| Crystal | Space group | Case | Method | Remark | Result | observed |
|---|---|---|---|---|---|---|
| Ag2TaNbO6 | R3 | +2% biaxial strain in the (0001) plane | DFT (PBE) | - | a 5.681 Å; c 13.72 Å; volumetric mass density 7.605 g/cm^3; average nearest-neighbor distance 2.048 Å; shortest bond length from Nb to its first coordination sphere 1.921 Å; maximum distance from Nb to its first-shell neighbors 2.132 Å | - |
| Cl₂Mn | C2/m | sheared by +4.5% between the [010] and [100] axes | rev-vdW-DF2 | doubtful | CBM effective mass 2.26 m_0 | - |
| tetragonal rutile O₂Sn | - | +3% biaxial strain in (001), no Poisson relaxation | rigid-ion Morse (force field) | - | E(ε) − E(0) 29.97 meV atom⁻¹; direction-averaged in-plane stress σip (positive for tension) 12.36 GPa | - |
| AgAuCl₅Li₃ | Imm2 | - | PBE+D3(BJ) | - | enthalpy of formation -1.23 eV/atom | - |
| CHfN₅V₅ | P3m1 | -2.4% isotropic strain within the (0001) plane | DFT (PBE) | - | D(E) averaged from about 0.4 eV below to about 0.4 eV above EF 0.573 states/eV per atom; E(ε) − E(0) 18.26 meV atom⁻¹; direction-averaged in-plane stress σip (positive for tension) -13.22 GPa | - |
| Hf₃NbO₈ | P4/mmm | - | MACE-MPA-0 (machine-learned potential) | - | elastic modulus C44 51.63 GPa; Poisson's ratio from the Hill-averaged bulk and shear moduli 0.330; speed of sound (longitudinal, polycrystalline) 6.438 km/s; polycrystalline transverse sound velocity 3.247 km/s; θD from the mean sound velocity 490.0 K | - |
| BGa₂N₄Sc | Pm | - | SevenNet-0 (machine-learned potential) | - | enthalpy of formation -0.69 eV/atom | - |
| ordered CdS₀.₂₅Se₀.₂₅Te₀.₅ | Pm | +3% isotropic strain within the (001) plane | DFT (PBEsol) | - | maximum distance from Te to its first-shell neighbors 2.866 Å; relative change in the (001) interplanar spacing -3.231 % | - |
| WSSe | R3m | - | PBE+D3(BJ) | - | volumetric mass density 8.821 g/cm^3; average nearest-neighbor distance 2.451 Å; a 3.219 Å; c 18.56 Å; average nearest-neighbor distance at the 6-coordinate W site 2.471 Å | - |
| B2 ClCs | - | -1.5% isotropic strain within the (111) plane | DFT (PBEsol) | - | wavenumber of the lowest-lying optical phonon at the Brillouin zone centre (negative if imaginary) 87.13 cm^-1; relative permittivity εr (electronic contribution, averaged over directions) 3.006 | unstrained ClCs (Pm-3m): electronic permittivity 2.62 |
| CMoTi | P3m1 | - | WC | - | D(E) averaged from about 0.2 eV below to about 0.2 eV above EF 0.623 states/eV per atom; average Fermi velocity 2.016 10⁵ m/s | - |
| Heusler Cu₂InLu | - | pressure: 5 GPa | DFT (PBEsol) | - | wavenumber of the lowest-lying optical phonon at the Brillouin zone centre (negative if imaginary) 141.0 cm^-1 | - |
| Ge₂In₂O₇ | Fd3̄m | uniaxial strain ε = -1.2% along [111] | MACE-MPA-0 (machine-learned potential) | - | E(ε) − E(0) 0.797 meV atom⁻¹; tension-positive uniaxial stress -2.027 GPa | - |
| MoS₄Sn | P6̄m2 | pressure: 0.5 GPa | PBE+D3(BJ) | - | mean atomic volume 19.2 A^3/atom | - |
| BP₂Sc | P3̄m1 | pressure: 7.5 GPa | DFT (PBEsol) | - | D(E) averaged from about 0.2 eV below to about 0.2 eV above EF 0.276 states/eV per atom | - |
| Ge₃Ta₅ | I4/mcm | -0.5% isotropic strain within the (001) plane | DFT (PBE) | - | computed bandgap 0.00 eV | unstrained Ge3Ta5 (α, I4/mcm): band gap 0 eV (metallic, no gap) |
| NaLaZr2O6 | P4/mmm | on the lattice of NaLaTi2O6 | DFT (PBEsol) | - | CBM effective mass 0.50 m_0 | - |
| S₅SeSn₃ | P3m1 | +1.5% isotropic strain within the (0001) plane | PBE0@PBE | - | computed bandgap 2.29 eV | - |
| Ba₂O₆PbRu | C2/m | - | MACE-MPA-0 (machine-learned potential) | without LO-TO splitting | highest phonon wavenumber at q = 0 (without LO–TO splitting) 509 cm^-1 | - |
| ordered Cd₀.₇₅Zn₀.₂₅Te₀.₅Se₀.₅ | Amm2 | - | HSE06@PBE | - | computed bandgap 1.18 eV | - |
| ordered In₀.₇₅Ga₀.₂₅Se | P3m1 | sheared by +5.4% between the [11̄00] and [0001] axes | PBE+D3(BJ) | - | average nearest-neighbor distance 2.615 Å; shortest bond length from In to its first coordination sphere 2.624 Å; maximum distance from In to its first-shell neighbors 2.787 Å | - |
| Co₅GePdSi₅ | Pmm2 | - | DFT (PBEsol) | - | magnetic moment 0.16 Bohr magnetons per atom | - |
| ZrSi3C2Ge2 | Pm | - | DFT (r2SCAN) | - | D(E) averaged from about 0.2 eV below to about 0.2 eV above EF 0.091 states/eV per atom | - |
| SeSnTe | - | two-dimensional (2D) nanosheet | DFT (PBEsol) | - | D(E) averaged from about 0.2 eV below to about 0.2 eV above EF 0.403 states/eV per atom | - |